According to r2SCAN, Pd6In3Ga (space group P21/m) has an average Bader volume of Pd of 17.4 Å3, an average Bader volume of In of 15.7 Å3 and an average Bader volume of Ga of 12.2 Å3.
According to r2SCAN, Ca2Pd4ZnSn3 (space group P-4m2) has an average Bader volume of Ca of 15.0 Å3, an average Bader volume of Pd of 24.1 Å3, an average Bader volume of Zn of 16.8 Å3 and an average Bader volume of Sn of 23.9 Å3.
At the r²SCAN+U level, orthorhombic Cs₂TlUCl₆ (space group Pmmn) shows an average Bader volume of Cs of 41.1 Å3, an average Bader volume of Tl of 32.4 Å3, an average Bader volume of U of 21.5 Å3 and an average Bader volume of Cl of 36.2 Å3.
At the r2SCAN level, ScAgAu2Al2 (space group P-3m1) shows an average Bader volume of Sc of 11.1 Å3, an average Bader volume of Ag of 18.4 Å3, an average Bader volume of Au of 28.6 Å3 and an average Bader volume of Al of 8.7 Å3.
At the r2SCAN level, hexagonal NbIrIn (space group P-62m) shows an average Bader volume of Nb of 14.5 Å3, an average Bader volume of Ir of 21.0 Å3 and an average Bader volume of In of 16.2 Å3.
At the r²SCAN+rVV10 level, rhombohedral CaMg₃Bi₃ (space group R-3) shows an average Bader volume of Ca of 15.4 Å3, an average Bader volume of Mg of 8.5 Å3 and an average Bader volume of Bi of 58.8 Å3.
At the r²SCAN+rVV10 level, monoclinic La₄IrPtSe₂ (space group P2/m) shows an average Bader volume of La of 22.4 Å3, an average Bader volume of Ir of 32.7 Å3, an average Bader volume of Pt of 32.9 Å3 and an average Bader volume of Se of 33.7 Å3.
At the r²SCAN+U level, tetragonal CrHfTaO₆ (space group P4₂nm) shows an average Bader volume of Cr of 7.9 Å3, an average Bader volume of Hf of 9.9 Å3, an average Bader volume of Ta of 9.0 Å3 and an average Bader volume of O of 12.7 Å3.
At the r2SCAN level, tetragonal Zr₅ZnSb₉ (space group P4/n) shows an average Bader volume of Zr of 15.8 Å3, an average Bader volume of Zn of 16.8 Å3 and an average Bader volume of Sb of 28.5 Å3.
According to r2SCAN, cubic Tl₃PaF₈ (space group Pm-3m) has an average Bader volume of Tl of 29.7 Å3, an average Bader volume of Pa of 15.0 Å3 and an average Bader volume of F of 15.1 Å3.
At the r²SCAN+rVV10 level, monoclinic Sb₂AsSe (space group Cm) shows an average Bader volume of Sb of 25.9 Å3, an average Bader volume of As of 25.6 Å3 and an average Bader volume of Se of 26.9 Å3.
At the r²SCAN+rVV10 level, trigonal RbTlSe (space group P3m1) shows an average Bader volume of Rb of 30.2 Å3, an average Bader volume of Tl of 38.3 Å3 and an average Bader volume of Se of 39.9 Å3.